Computed values

We ran DFT-r2SCAN on SnGe2 (P6222) and found that its formation energy is 0.5 eV atom⁻¹.

We ran DFT (LDA) on AlCNi2Ru (P4/mmm, #123) and found that its formation energy is -0.2 eV atom⁻¹.

We ran DFT-r2SCAN on Ga5As2Sb3 (R-3m) and found that its formation energy is 0.0 eV atom⁻¹.

When AgEuFTe (P4/nmm, #129) is calculated with DFT-HSE06, the formation energy is -2.1 eV atom⁻¹.

When Co5Ge6Pd3Sn2Sr4 (Fmm2, #42) is calculated with DFT-PBEsol, the formation energy is -0.5 eV atom⁻¹.

When Sc4Se3Ti (Cmmm, #65) is calculated with DFT-HSE06 (remark: not the ground state), the formation energy is -1.0 eV atom⁻¹.

We ran DFT (LDA) on ZnB2C8N8 (P-3m1) (remark: doubtful: it includes the strain energy of another functional's geometry) and found that its formation energy is 0.3 eV atom⁻¹.

We ran DFT-PBEsol on CrFe (Pmma, #51) and found that its formation energy is 0.1 eV atom⁻¹.

We ran PET-OMat-S (machine-learned potential) on HgZn2Te3 (Cc) and found that its formation energy is -0.4 eV atom⁻¹.

When ordered RuIn0.2Al0.8 (P4/mmm, #123) is calculated with PET-OMAD-S (machine-learned potential), the formation energy is -0.5 eV atom⁻¹.

When C5H4I2OS2 (C2/c, #15) is calculated with DFT (LDA) (remark: doubtful: it includes the strain energy of another functional's geometry), the formation energy is -0.2 eV atom⁻¹.

When La2Pd4Al3Si (P-4m2) is calculated with PET-OMat-S (machine-learned potential), the formation energy is -0.9 eV atom⁻¹.